Simulation summary

InGaZnO4 with an amorphous structure, O atom (bonded to 1 In, 1 Ga and 1 Zn; 2.38 Å from the defect) at an O vacancy (charge +2; the missing O was bonded to 1 In and 2 Zn; nearest metals In at 2.2 Å, Zn at 2.4 Å, Zn at 2.5 Å, Ga at 2.7 Å and Ga at 2.8 Å) / r²SCAN (remark: such values missed their lab check; a learned potential made the glass) / nuclear quadrupole coupling constant C_Q of ¹⁷O 5.75 MHz / quadrupolar asymmetry parameter ηQ 0.39